Computed values

Formula; Case; Method; Remark; Result
OH-terminated α-cristobalite SiO2(101), 4.9 single SiOH/nm²; "reaction O-Cu(hfac)* + H2 → O-CuH* + Hhfac (co-reactant's ligand exchange; following O-H* + Cu(hfac)2 → O-Cu(hfac)* + Hhfac; the grafted Cu is bonded to one O of the surface), 1.63 nm² supercell"; rev-vdW-DF2//r2SCAN+rVV10; r2SCAN+rVV10 missed its lab check on barriers; "E_a from the adsorbed state 1.00 eV; saddle-point energy relative to the separated reactants 0.91 eV; E_a,rev (from adsorbed products) 0.08 eV; energetic span δE, max(E_j − E_i) with state j after state i, desorption included 1.41 eV"
GaN(0001) with 75% of the surface Ga atoms terminated by NH2 and 25% by NH3; etch step *Ga + *NH2 + HI(g) → *Ga-I + NH3(g) (HI turning NH2 into NH3), 1.05 nm² supercell; ωB97M-V//r2SCAN+rVV10; "not checked against measurements; a higher saddle may lie on the way; the polar slab has an unscreened field; the saddle covers only a later part of the step; the saddle may be that of another motion"; "activation energy from the initial state 1.08 eV; transition-state energy vs. reactants at infinite separation 0.06 eV"
otherwise H-covered Ge(001)-2×1; reaction SiF4(g) → SiF3* + F* (dissociative adsorption) at the two atoms of one dimer (bare Ge and bare Ge), 2.56 nm² cell; RPBE//r2SCAN+rVV10; r2SCAN+rVV10 missed its lab check on barriers; "E_a from the adsorbed state 0.71 eV; saddle-point energy relative to the separated reactants 0.95 eV; ΔE‡_rev 1.04 eV; overall energy barrier (largest rise from any state to a later one) 0.95 eV"
β-Si3N4(0001) with 6.0 NH2 and 6.0 NH per nm²; etch step (*N)2(*NH)SiCl + HCl(g) + H2O(g) → (*N)(*NH)SiCl2 + *NH + H2O(g) (HCl breaking the Si-N back bond (to *N), with H2O as the proton's relay), 1.50 nm² cell; HSE06-D3(BJ)//r2SCAN+rVV10; "r2SCAN+rVV10 missed its lab check on barriers; a higher saddle may lie on the way; a proton is already shared or passed in the adsorbed state"; E_a (from the adsorbed state) 3.26 eV